MACE-MPA-0 (machine-learned potential) gives BiInO3 [Pna21] a formation energy of -1.54 eV per atom.
WC gives Ca$_{5}$LaN$_{4}$ [C2/m] (remark: doubtful: it includes the strain energy of another functional's geometry) a formation energy of -1.15 eV per atom.